Computed values

We ran HSE06+SOC on electron transport in natisite-type lithium titanium silicate and found that its Seebeck coefficient (1e+18 cm⁻³ doping, 600 K) is -762 μV K⁻¹, its Seebeck coefficient (1e+19 cm⁻³ doping, 600 K) is -564 μV K⁻¹, its Seebeck coefficient (1e+20 cm⁻³ doping, 600 K) is -366 μV K⁻¹ and its Seebeck coefficient (1e+21 cm⁻³ doping, 600 K) is -178 μV K⁻¹.
When free holes in Li<sub>3</sub>RhH<sub>4</sub> [Cmcm] is calculated with r2SCAN+SOC (remark: The undoped crystal's own electrons and holes change the coefficient by 10 μV/K or more up to 10¹⁹ per cm³ at 600 K and up to 10²⁰ at 900 K, and the second set's often at heavier doping and lower temperature too. Those values, of which some even have their sign reversed, hang on the gap, and on giving electrons and holes the same relaxation time. r2SCAN usually makes a gap too narrow. HSE06 gives these bands a gap of 1.00 eV), the Seebeck coefficient (1e+18 cm⁻³ doping, 600 K) is 146 μV K⁻¹, the Seebeck coefficient (1e+19 cm⁻³ doping, 600 K) is 501 μV K⁻¹, the Seebeck coefficient (1e+20 cm⁻³ doping, 600 K) is 331 μV K⁻¹ and the Seebeck coefficient (1e+21 cm⁻³ doping, 600 K) is 127 μV K⁻¹.
We ran r2SCAN+SOC on free holes in potassium nickel(IV) periodate (KNiIO<sub>6</sub>) [P312] (remark: The holes are so heavy that they may hop rather than move in bands, which the calculation assumes) and found that its Seebeck coefficient (1e+18 cm⁻³ doping, 600 K) is 798 μV K⁻¹, its Seebeck coefficient (1e+19 cm⁻³ doping, 600 K) is 600 μV K⁻¹, its Seebeck coefficient (1e+20 cm⁻³ doping, 600 K) is 402 μV K⁻¹ and its Seebeck coefficient (1e+21 cm⁻³ doping, 600 K) is 206 μV K⁻¹.
When electrons in Ba2Ag2SbP [P-6m2] is calculated with HSE06+SOC, the Seebeck coefficient (1e+18 cm⁻³ doping, 600 K) is -202 μV K⁻¹, the Seebeck coefficient (1e+19 cm⁻³ doping, 600 K) is -418 μV K⁻¹, the Seebeck coefficient (1e+20 cm⁻³ doping, 600 K) is -243 μV K⁻¹ and the Seebeck coefficient (1e+21 cm⁻³ doping, 600 K) is -111 μV K⁻¹.
We ran r2SCAN+SOC on free holes in silver zinc phosphate (AgZnPO<sub>4</sub>) [P2<sub>1</sub>/c] (remark: The holes are so heavy that they may hop rather than move in bands, which the calculation assumes) and found that its Seebeck coefficient (1e+18 cm⁻³ doping, 600 K) is 805 μV K⁻¹, its Seebeck coefficient (1e+19 cm⁻³ doping, 600 K) is 606 μV K⁻¹, its Seebeck coefficient (1e+20 cm⁻³ doping, 600 K) is 408 μV K⁻¹ and its Seebeck coefficient (1e+21 cm⁻³ doping, 600 K) is 208 μV K⁻¹.
When holes in Ta4Co5As5 [I-4] is calculated with r2SCAN+SOC (remark: The undoped crystal's own electrons and holes change the coefficient by 10 μV/K or more up to 10¹⁹ per cm³ at 900 K, and the second set's often at heavier doping and lower temperature too. Those values, of which some even have their sign reversed, hang on the gap, and on giving electrons and holes the same relaxation time. r2SCAN usually makes a gap too narrow. HSE06 gives these bands a gap of 1.81 eV; The holes are so heavy that they may hop rather than move in bands, which the calculation assumes), the Seebeck coefficient (1e+18 cm⁻³ doping, 600 K) is 846 μV K⁻¹, the Seebeck coefficient (1e+19 cm⁻³ doping, 600 K) is 647 μV K⁻¹, the Seebeck coefficient (1e+20 cm⁻³ doping, 600 K) is 449 μV K⁻¹ and the Seebeck coefficient (1e+21 cm⁻³ doping, 600 K) is 250 μV K⁻¹.
When free holes in ordered Hg<sub>0.5</sub>Zn<sub>0.5</sub>Se [Pna2<sub>1</sub>] is calculated with HSE06+SOC, the Seebeck coefficient (1e+18 cm⁻³ doping, 600 K) is 583 μV K⁻¹, the Seebeck coefficient (1e+19 cm⁻³ doping, 600 K) is 387 μV K⁻¹, the Seebeck coefficient (1e+20 cm⁻³ doping, 600 K) is 203 μV K⁻¹ and the Seebeck coefficient (1e+21 cm⁻³ doping, 600 K) is 74 μV K⁻¹.
We ran r2SCAN+SOC on electron transport in luzonite-type In<sub>0.75</sub>Ga<sub>0.25</sub>As [P-43m] (remark: The undoped crystal's own electrons and holes change the coefficient by 10 μV/K or more up to 10¹⁸ per cm³ at 600 K and up to 10¹⁸ at 900 K, and the second set's often at heavier doping and lower temperature too. Those values hang on the gap, and on giving electrons and holes the same relaxation time. r2SCAN usually makes a gap too narrow. HSE06 gives these bands a gap of 0.48 eV) and found that its Seebeck coefficient (1e+18 cm⁻³ doping, 600 K) is -132 μV K⁻¹ and its Seebeck coefficient (1e+19 cm⁻³ doping, 600 K) is -66 μV K⁻¹.
When holes in Ba2InO3F [P4/nmm] is calculated with r2SCAN+SOC, the Seebeck coefficient (1e+18 cm⁻³ doping, 600 K) is 617 μV K⁻¹, the Seebeck coefficient (1e+19 cm⁻³ doping, 600 K) is 419 μV K⁻¹, the Seebeck coefficient (1e+20 cm⁻³ doping, 600 K) is 221 μV K⁻¹ and the Seebeck coefficient (1e+21 cm⁻³ doping, 600 K) is 54 μV K⁻¹.
We ran r2SCAN+SOC on electron transport in Sr<sub>3</sub>PN [Pm-3m] (remark: The undoped crystal's own electrons and holes change the coefficient by 10 μV/K or more up to 10¹⁸ per cm³ at 900 K, and the second set's often at heavier doping and lower temperature too. Those values hang on the gap, and on giving electrons and holes the same relaxation time. r2SCAN usually makes a gap too narrow. HSE06 gives these bands a gap of 1.29 eV) and found that its Seebeck coefficient (1e+18 cm⁻³ doping, 600 K) is -523 μV K⁻¹, its Seebeck coefficient (1e+19 cm⁻³ doping, 600 K) is -327 μV K⁻¹, its Seebeck coefficient (1e+20 cm⁻³ doping, 600 K) is -149 μV K⁻¹ and its Seebeck coefficient (1e+21 cm⁻³ doping, 600 K) is -47 μV K⁻¹.
When free holes in CaMg<sub>2</sub>(SO<sub>4</sub>)<sub>3</sub> [P6<sub>3</sub>/m] is calculated with HSE06+SOC (remark: The holes are so heavy that they may hop rather than move in bands, which the calculation assumes), the Seebeck coefficient (1e+18 cm⁻³ doping, 600 K) is 864 μV K⁻¹, the Seebeck coefficient (1e+19 cm⁻³ doping, 600 K) is 666 μV K⁻¹, the Seebeck coefficient (1e+20 cm⁻³ doping, 600 K) is 468 μV K⁻¹ and the Seebeck coefficient (1e+21 cm⁻³ doping, 600 K) is 270 μV K⁻¹.
We ran HSE06+SOC on free holes in BaScS<sub>2</sub>F [P4/mmm] and found that its Seebeck coefficient (1e+18 cm⁻³ doping, 600 K) is 551 μV K⁻¹, its Seebeck coefficient (1e+19 cm⁻³ doping, 600 K) is 354 μV K⁻¹, its Seebeck coefficient (1e+20 cm⁻³ doping, 600 K) is 176 μV K⁻¹ and its Seebeck coefficient (1e+21 cm⁻³ doping, 600 K) is 82 μV K⁻¹.
We ran r2SCAN+SOC on free holes in indium monosulfide (InS) [Pnnm] and found that its Seebeck coefficient (1e+18 cm⁻³ doping, 600 K) is 595 μV K⁻¹, its Seebeck coefficient (1e+19 cm⁻³ doping, 600 K) is 398 μV K⁻¹, its Seebeck coefficient (1e+20 cm⁻³ doping, 600 K) is 210 μV K⁻¹ and its Seebeck coefficient (1e+21 cm⁻³ doping, 600 K) is 81 μV K⁻¹.
When free holes in aluminum tetraoxycarbide (Al<sub>4</sub>CO<sub>4</sub>) [Cmc2<sub>1</sub>] is calculated with HSE06+SOC (remark: The holes are so heavy that they may hop rather than move in bands, which the calculation assumes), the Seebeck coefficient (1e+18 cm⁻³ doping, 600 K) is 852 μV K⁻¹, the Seebeck coefficient (1e+19 cm⁻³ doping, 600 K) is 654 μV K⁻¹, the Seebeck coefficient (1e+20 cm⁻³ doping, 600 K) is 455 μV K⁻¹ and the Seebeck coefficient (1e+21 cm⁻³ doping, 600 K) is 255 μV K⁻¹.
When free holes in GaAl<sub>2</sub>N<sub>3</sub> [Cm] is calculated with r2SCAN+SOC, the Seebeck coefficient (1e+18 cm⁻³ doping, 600 K) is 755 μV K⁻¹, the Seebeck coefficient (1e+19 cm⁻³ doping, 600 K) is 557 μV K⁻¹, the Seebeck coefficient (1e+20 cm⁻³ doping, 600 K) is 361 μV K⁻¹ and the Seebeck coefficient (1e+21 cm⁻³ doping, 600 K) is 176 μV K⁻¹.
We ran HSE06+SOC on electrons in MgSn(BO3)2 [R-3] and found that its Seebeck coefficient (1e+18 cm⁻³ doping, 600 K) is -548 μV K⁻¹, its Seebeck coefficient (1e+19 cm⁻³ doping, 600 K) is -351 μV K⁻¹, its Seebeck coefficient (1e+20 cm⁻³ doping, 600 K) is -168 μV K⁻¹ and its Seebeck coefficient (1e+21 cm⁻³ doping, 600 K) is -55 μV K⁻¹.
When electrons in Sr2MgWO6 [Fm-3m] is calculated with HSE06+SOC, the Seebeck coefficient (1e+18 cm⁻³ doping, 600 K) is -777 μV K⁻¹, the Seebeck coefficient (1e+19 cm⁻³ doping, 600 K) is -578 μV K⁻¹, the Seebeck coefficient (1e+20 cm⁻³ doping, 600 K) is -380 μV K⁻¹ and the Seebeck coefficient (1e+21 cm⁻³ doping, 600 K) is -183 μV K⁻¹.
When electron transport in C<sub>2</sub>H<sub>4</sub>N<sub>8</sub>O<sub>2</sub>Rb<sub>2</sub> [P2<sub>1</sub>/c] is calculated with HSE06+SOC (remark: The electrons are so heavy that they may hop rather than move in bands, which the calculation assumes), the Seebeck coefficient (1e+18 cm⁻³ doping, 600 K) is -741 μV K⁻¹, the Seebeck coefficient (1e+19 cm⁻³ doping, 600 K) is -542 μV K⁻¹, the Seebeck coefficient (1e+20 cm⁻³ doping, 600 K) is -344 μV K⁻¹ and the Seebeck coefficient (1e+21 cm⁻³ doping, 600 K) is -142 μV K⁻¹.
When electron transport in SrLa<sub>2</sub>S<sub>2</sub>F<sub>4</sub> [I4/mmm] is calculated with HSE06+SOC, the Seebeck coefficient (1e+18 cm⁻³ doping, 600 K) is -527 μV K⁻¹, the Seebeck coefficient (1e+19 cm⁻³ doping, 600 K) is -331 μV K⁻¹ and the Seebeck coefficient (1e+20 cm⁻³ doping, 600 K) is -146 μV K⁻¹.
We ran HSE06+SOC on electron transport in yttrium(III) selenide (Y<sub>2</sub>Se<sub>3</sub>) [C2/m] and found that its Seebeck coefficient (1e+18 cm⁻³ doping, 600 K) is -579 μV K⁻¹, its Seebeck coefficient (1e+19 cm⁻³ doping, 600 K) is -382 μV K⁻¹, its Seebeck coefficient (1e+20 cm⁻³ doping, 600 K) is -196 μV K⁻¹ and its Seebeck coefficient (1e+21 cm⁻³ doping, 600 K) is -54 μV K⁻¹.
We ran r2SCAN+SOC on free holes in chalcopyrite silver indium selenide (remark: The undoped crystal's own electrons and holes change the coefficient by 10 μV/K or more up to 10¹⁸ per cm³ at 600 K and up to 10¹⁹ at 900 K, and the second set's often at heavier doping and lower temperature too. Those values, of which some even have their sign reversed, hang on the gap, and on giving electrons and holes the same relaxation time. r2SCAN usually makes a gap too narrow. HSE06 gives these bands a gap of 0.90 eV) and found that its Seebeck coefficient (1e+18 cm⁻³ doping, 600 K) is 238 μV K⁻¹, its Seebeck coefficient (1e+19 cm⁻³ doping, 600 K) is 391 μV K⁻¹, its Seebeck coefficient (1e+20 cm⁻³ doping, 600 K) is 224 μV K⁻¹ and its Seebeck coefficient (1e+21 cm⁻³ doping, 600 K) is 106 μV K⁻¹.
When electron transport in KScH<sub>2</sub>As<sub>2</sub>O<sub>8</sub> [C2/c] is calculated with r2SCAN+SOC, the Seebeck coefficient (1e+18 cm⁻³ doping, 600 K) is -514 μV K⁻¹, the Seebeck coefficient (1e+19 cm⁻³ doping, 600 K) is -318 μV K⁻¹, the Seebeck coefficient (1e+20 cm⁻³ doping, 600 K) is -140 μV K⁻¹ and the Seebeck coefficient (1e+21 cm⁻³ doping, 600 K) is -38 μV K⁻¹.
When free holes in magnesium diselenite (MgSe<sub>2</sub>O<sub>5</sub>) [Pbcn] is calculated with HSE06+SOC, the Seebeck coefficient (1e+18 cm⁻³ doping, 600 K) is 639 μV K⁻¹, the Seebeck coefficient (1e+19 cm⁻³ doping, 600 K) is 441 μV K⁻¹, the Seebeck coefficient (1e+20 cm⁻³ doping, 600 K) is 248 μV K⁻¹ and the Seebeck coefficient (1e+21 cm⁻³ doping, 600 K) is 86 μV K⁻¹.
When free holes in Cs<sub>3</sub>PdH<sub>5</sub> [P4/mbm] is calculated with r2SCAN+SOC, the Seebeck coefficient (1e+18 cm⁻³ doping, 600 K) is 554 μV K⁻¹, the Seebeck coefficient (1e+19 cm⁻³ doping, 600 K) is 358 μV K⁻¹, the Seebeck coefficient (1e+20 cm⁻³ doping, 600 K) is 173 μV K⁻¹ and the Seebeck coefficient (1e+21 cm⁻³ doping, 600 K) is 54 μV K⁻¹.